Calculated properties

transition-state theory on ωB97M-V//r2SCAN+rVV10 predicts that (cyclopentadienyl)trimethoxohafnium adsorbed on (0001) surface of β-Si₃N₄ with 6.0 OH and 6.0 NH groups per square nanometre (cell footprint 1.50 nm²) (remark: not checked against measurements; the slab has a lower form) has an Ea(molecular desorption, 250 °C) in the Arrhenius rate law of 1.23 eV, a decadic logarithm of the molecular desorption rate constant in s⁻¹ at 150 °C of 7.1, a decadic logarithm of the molecular desorption rate constant in s⁻¹ at 250 °C of 9.9 and a decadic logarithm of the molecular desorption rate constant in s⁻¹ at 350 °C of 11.8.
transition-state theory on r2SCAN+rVV10 gives MoCl5 adsorbed on a full inhibitor layer of hexafluoroacetylacetone (enol) (bound by Hhfac → C5HO2F6* + ½ H2; 2.8 per nm²) on bare (100) face of TiN (cell footprint 1.78 nm²) (remark: not checked against measurements; the adsorbed precursor is ionized, so this holds only at about one per cell; with estimated vibrations) an Ea(molecular desorption, 400 °C) in the Arrhenius rate law of 0.68 eV, a log10(A_des / s⁻¹) for molecular desorption at 400 °C of 16.8, a decadic logarithm of the molecular desorption rate constant in s⁻¹ at 250 °C of 10.2, a decadic logarithm of the molecular desorption rate constant in s⁻¹ at 400 °C of 11.7 and a decadic logarithm of the molecular desorption rate constant in s⁻¹ at 550 °C of 12.6.
transition-state theory on optB88-vdW//r2SCAN+rVV10 gives (cyclopentadienyl)tris(dimethylamido)hafnium adsorbed on a full inhibitor layer of 2,2,6,6-tetramethyl-3,5-heptanedione (enol) (bound by Hthd → C11H19O2* + ½ H2; 1.3 per nm²), less one molecule per cell, on clean W(110) surface (cell footprint 1.48 nm²) (remark: not checked against measurements; with estimated vibrations) an Ea(molecular desorption, 250 °C) in the Arrhenius rate law of 2.36 eV, a decadic logarithm of the molecular desorption rate constant in s⁻¹ at 150 °C of -4.1, a decadic logarithm of the molecular desorption rate constant in s⁻¹ at 250 °C of 1.3 and a decadic logarithm of the molecular desorption rate constant in s⁻¹ at 350 °C of 4.9.
transition-state theory on r2SCAN+rVV10 predicts that (1-ethyl-1,4-cyclohexadiene)(ethylbenzene)ruthenium adsorbed on a full inhibitor layer of bis(dimethylamino)dimethylsilane (bound by SiMe2(NMe2)2 + H* → SiC4H12N* + C2H7N; 2.1 per nm²), less one molecule per cell, on amorphous SiO2 with 4.1 OH per nm² (1.45 nm² cell) (remark: not checked against measurements; one patch of a glass that a learned potential made; the reference layer relaxed to a lower form; the slab has a lower form; with estimated vibrations) has an Ea(molecular desorption, 250 °C) in the Arrhenius rate law of 0.93 eV, a log10(A_des / s⁻¹) for molecular desorption at 250 °C of 19.1, a decadic logarithm of the molecular desorption rate constant in s⁻¹ at 150 °C of 8.0, a decadic logarithm of the molecular desorption rate constant in s⁻¹ at 250 °C of 10.1 and a decadic logarithm of the molecular desorption rate constant in s⁻¹ at 350 °C of 11.6.